| Crystal | Method | Remark | Reaction energy at infinite separation of the adsorbed species [eV] |
|---|---|---|---|
| reaction RuCp(CO)* → Ru(CO)* + (Cp)* on Ru(10-11) | RPBE//rev-vdW-DF2 | this method puts whole depositions too far uphill | 0.43 |